Crystal, System, Theory, Remark, Result
complex of one oxygen vacancy and 2 fluorine atoms near the a-HfO2/a-InGaZnO4 interface, 2.0 Å into the a-InGaZnO4 from interface 2, r2SCAN meta-GGA, one site in one model; a metastable level in HSE06; the glass itself may hold the carrier; the defect moves or rebonds away from this site; involves a charge at which the stack's own anions bond to each other; the same calculation in HSE06 missed its lab check, thermodynamic charge-state transition energy (+2/+1) measured from the valence band top of amorphous InGaZnO4 0.90 eV
N on O's site near the interface of amorphous SiO2 on amorphous InGaZnO4, 1.3 Å into the amorphous SiO2 from interface 1, TASK, one site in one model; one charge is only metastable; the same calculation in HSE06 missed its lab check, thermodynamic charge-state transition energy (+1/0) measured from the valence band top of amorphous InGaZnO4 -0.28 eV